Computed values

fluorinated m-HfO$_2$(001) with 7.6 bridging F/nm², surface Hf atom (bonded to 4 O and 2 F, and to O of the adsorbate; 1.1 Å below the adsorbate-free surface's top heavy atom) beside intact adsorbed O3, surface coverage 0.95 nm⁻² by HSE06 ΔSCF on r²SCAN+rVV10 geometries (remark: its lab check passed, but had no case like this; one of several forms of this termination; the surface is metastable, as it has a lower form; less sure for a transition metal in a compound) => ΔE$_B$(Hf 4f7/2) relative to the substrate line 0.20 eV